Crystal  Space group  System  Theory  Electron affinity (EA) [eV]
Zn2MnTa2O8(010)  C2/c  terminated by 4 O, with 2 O beneath, from the bulk band edges  HSE06  2.3
C12H16CaK2N12O16(110)  C2/m  terminated by 2 H, with 2 O beneath, from the bulk band edges  HSE06  1.3
Ga4NbO8(20-1)  C2/m  O-terminated, with Ga beneath, from the bulk band edges  r²SCAN  5.2
YVO4(112)  Cmcm  O-terminated, with O beneath, from the bulk band edges  HSE06  3.8
tetragonal double perovskite Sr2GaSbO6(100)  -  terminated by 2 O, with Sr2GaSbO2 beneath, from the bulk band edges  HSE06  4.6
monoclinic double perovskite Sr2InNbO6(10-1)  -  O-terminated, with O and O beneath, from the bulk band edges  HSE06  2.1
Na3AlF6(001)  Immm  NaF-terminated, with NaAlF4 beneath, from the bulk band edges  r²SCAN  0.8
MgGa2SiAs4(102)  I-42m  MgGa2SiAs4-terminated, with MgGa2SiAs4 beneath, from the bulk band edges  HSE06  3.9